LiTaO3 (lithium tantalate) in No. 62 by r²SCAN → mean Li Bader volume 3.3 Å3, mean Ta Bader volume 8.9 Å3, mean O Bader volume 13.5 Å3
Ca2MgSn2 in P4/mbm by r²SCAN → mean Ca Bader volume 16.0 Å3, mean Mg Bader volume 13.5 Å3, mean Sn Bader volume 48.8 Å3
CdS2O7 in P21/c by r²SCAN → mean Cd Bader volume 14.3 Å3, mean S Bader volume 3.7 Å3, mean O Bader volume 16.3 Å3
Y4GeSe3 in No. 65 by r²SCAN → mean Y Bader volume 16.1 Å3, mean Ge Bader volume 34.0 Å3, mean Se Bader volume 32.4 Å3
Na3CeSn2S6 in No. 12 by r²SCAN → mean Na Bader volume 9.6 Å3, mean Ce Bader volume 18.9 Å3, mean Sn Bader volume 19.5 Å3, mean S Bader volume 31.9 Å3
SrMn2C2 in No. 139 by r²SCAN → mean Sr Bader volume 17.8 Å3, mean Mn Bader volume 9.9 Å3, mean C Bader volume 14.9 Å3
Tb2Co3Ga9 in No. 63 by r²SCAN → mean Tb Bader volume 16.3 Å3, mean Co Bader volume 14.2 Å3, mean Ga Bader volume 15.6 Å3
Zr6RhAs2 in P-62m by r²SCAN → mean Zr Bader volume 17.3 Å3, mean Rh Bader volume 25.1 Å3, mean As Bader volume 25.4 Å3